Formula	Space group	System	Theory	Remark	Result
C1 S2 Se1 Y4	No. 10	Br dopant on a S site (site 2 of 2), 1 out of 8	optPBE-vdW	-	electronic DOS in a window of about ±0.4 eV centered on the Fermi energy 0.311 states/eV per atom
Ga3 Ge2 Ni1 Sc3	No. 189	(10-10) facet, 5.7 Å thick film	HSEsol	doubtful	vacuum work function 3.89 eV